gas-phase dissociative ionization e⁻ + P(OMe)2 → P(OMe) + OCH3⁺ (rearranged) + 2 e⁻ by PBE0-D3(BJ)//ωB97X-D3(BJ) (remark: not checked against measurements) → thermochemical threshold at 0 K 10.80 eV
reaction POBr(g) + e⁻ → PBr⁺(g) + O(g) + 2e⁻ by B2GP-PLYP-D3(BJ)//ωB97X-D3(BJ) (remark: not checked against measurements) → thermochemical threshold at 0 K 15.30 eV
the gas-phase dissociative electron attachment e⁻ + NsBu2 → CH3CH2CH(CH3)N + CH3CHCH2CH3⁻, parent molecule: di-sec-butylaminyl radical by ωB97M-V//ωB97X-D3(BJ) (remark: not checked against measurements) → thermochemical threshold at 0 K 3.35 eV
SiCl⁻ + SH channel of dissociative attachment to SiCl(SH) in the gas phase by r²SCAN-D4//ωB97X-D3(BJ) (remark: not checked against measurements) → thermochemical threshold at 0 K 2.24 eV
electron-attachment-induced cleavage of vapor-phase SiHF₂ into neutral SiHF and the atomic fluorine anion by B2GP-PLYP-D3(BJ)//ωB97X-D3(BJ) (remark: not checked against measurements) → thermochemical threshold at 0 K 1.89 eV
gas-phase ion-pair formation e⁻ + Zr(NMe2)2(OH) → Zr(NMe2)(OH)⁺ + NMe2⁻ + e⁻ by ωB97M-V//ωB97X-D3(BJ) (remark: not checked against measurements) → thermochemical threshold at 0 K 9.10 eV
the gas-phase dissociative electron attachment e⁻ + CoF2(OH) → CoF2 + OH⁻ by PBE0-D3(BJ)//ωB97X-D3(BJ) (remark: not checked against measurements) → thermochemical threshold at 0 K 0.54 eV
the gas-phase ion-pair formation e⁻ + AsH2(OMe) → AsH(OMe)⁺ + H⁻ + e⁻ by r²SCAN-D4//ωB97X-D3(BJ) (remark: not checked against measurements) → thermochemical threshold at 0 K 10.24 eV